Computed values

r2SCAN+rVV10 with HSE06 band edges predicts that Hg on Cs's site in CsLiHgS2 in Cmme has a zero phonon line (electron capture at charge +1) of 2.14 eV, a relaxation energy (electron capture at charge +1) of 1.38 eV, a mean phonon energy (electron capture at charge +1) of 17 meV, a lower bound on the Huang Rhys factor (electron capture at charge +1) of 79.1, a classical barrier to nonradiative capture (electron capture at charge +1) of 0.10 eV and an emission peak if radiative (electron capture at charge +1) of 0.76 eV.